According to TM, a film with its surfaces parallel to the (100) planes of SrIn2Bi (roughly 10 angstroms thick, using the ordered phase's crystallographic axes) (remark: doubtful) has a DOS near EF (about ±0.2 eV) of 0.504 states/eV per atom.
According to HSE12s, the (100) surface of Ta4Ru [I4/m] (3.6 Å film) has a DOS near EF (about ±0.2 eV) of 0.703 states/eV per atom.
At the r²SCAN level, W3B(010) surface [Cmcm, no. 63] (d_slab = 13.8 Å) shows a DOS near EF (about ±0.2 eV) of 0.578 states/eV per atom.
At the HSE06 level, the (101) surface of Pd4NiIn5 [P4/mmm] (12.6 Å film) shows a DOS near EF (about ±0.2 eV) of 0.314 states/eV per atom.
According to HSE06, the (100) surface of Cu8In [I4/mmm] (11.6 Å film) has a DOS near EF (about ±0.2 eV) of 0.269 states/eV per atom.
At the HSEsol level, Sc4ZrAg(101) surface [P4/mmm, no. 123] (d_slab = 9.3 Å) shows a DOS near EF (about ±0.2 eV) of 0.721 states/eV per atom.
At the PBEsol level, Ti6WIr5(010) surface [Cmmm, no. 65] (d_slab = 12.9 Å) shows a DOS near EF (about ±0.2 eV) of 0.651 states/eV per atom.
At the r2SCAN+SOC level, TiNb2Ru3(11-20) surface [P-3m1, no. 164] (d_slab = 4.4 Å) shows a DOS near EF (about ±0.2 eV) of 0.785 states/eV per atom.
At the HSEsol level, La2SbSe(11-20) surface [R-3m, no. 166] (d_slab = 4.4 Å) (remark: doubtful) shows a DOS near EF (about ±0.2 eV) of 0.577 states/eV per atom.
At the r²SCAN level, a film with its surfaces parallel to the (100) planes of Y2RhNiAl (roughly 8 angstroms thick, using the ordered phase's crystallographic axes) shows a DOS near EF (about ±0.2 eV) of 0.807 states/eV per atom.
At the HSE06 level, Mn5Ir(10-10) surface [P-62m, no. 189] (d_slab = 15.1 Å) shows a DOS near EF (about ±0.2 eV) of 0.670 states/eV per atom.
According to LDA, a film with its surfaces parallel to the (001) planes of Ta2W (thickness ~10 Å, V replacing the outermost Ta atoms) has a DOS near EF (about ±0.2 eV) of 1.455 states/eV per atom, a spin polarisation near the Fermi level of 31.30 % and a highest spin magnetic moment among all atomic sites of 0.489 μB.
At the PBEsol level, Ca2Pd4InSn(10-10) surface [P-3m1, no. 164] (d_slab = 11.8 Å) shows a DOS near EF (about ±0.2 eV) of 0.503 states/eV per atom.
At the PBEsol level, the (010) surface of Hf5Ga [Cmmm] (19.6 Å film) shows a DOS near EF (about ±0.2 eV) of 1.290 states/eV per atom.
At the r²SCAN level, a film with its surfaces parallel to the (0001) planes of MgGa2 (thickness ~10 Å, Sn replacing the outermost Ga atoms) shows a DOS near EF (about ±0.2 eV) of 0.316 states/eV per atom.
At the HSE06 level, Rh2CoSe6(100) surface [C2/m, no. 12] (d_slab = 9.1 Å) shows a DOS near EF (about ±0.2 eV) of 0.536 states/eV per atom.
According to PBEsol, Sc2Au4ZnGa(11-20) surface [R-3m, no. 166] (d_slab = 4.6 Å) has a DOS near EF (about ±0.2 eV) of 0.582 states/eV per atom.
At the PBEsol level, ScTiNi2 [P4/mmm] shows a DOS near EF (about ±0.2 eV) of 1.018 states/eV per atom, an average band velocity magnitude at EF of 3.209 10⁵ m/s, a polycrystalline shear modulus in the Voigt-Reuss-Hill approximation of 43.77 GPa, a Hill-averaged Young's modulus of 118.7 GPa, a C11 of 186.8 GPa and a C12 of 117.1 GPa.
According to HSE06, Ti2Ge(101) surface [I4/mcm, no. 140] (d_slab = 7.8 Å) has a DOS near EF (about ±0.2 eV) of 0.470 states/eV per atom.
According to PBEsol, Rh3In(100) surface [I4/mmm, no. 139] (d_slab = 7.9 Å) has a DOS near EF (about ±0.2 eV) of 1.240 states/eV per atom.
At the r²SCAN level, Zr2VSi2(100) surface [P4/mbm, no. 127] (d_slab = 6.6 Å) shows a DOS near EF (about ±0.2 eV) of 0.374 states/eV per atom, a spin polarisation near the Fermi level of -29.34 % and a highest spin magnetic moment among all atomic sites of 2.286 μB.
At the PBEsol level, Ta4W2Mo3 [P-3m1, no. 164] shows a DOS near EF (about ±0.2 eV) of 0.544 states/eV per atom.
According to r²SCAN, a film with its surfaces parallel to the (110) planes of Zr4NS (approximately 8 Å in thickness, {100}-oriented in the parent tetragonal frame, tellurium in place of the outermost sulfur) has a DOS near EF (about ±0.2 eV) of 0.719 states/eV per atom.
At the WC level, the (11-20) surface of Pt4Cu3Al3 [P3m1] (4.2 Å film) (remark: doubtful) shows a DOS near EF (about ±0.2 eV) of 0.381 states/eV per atom.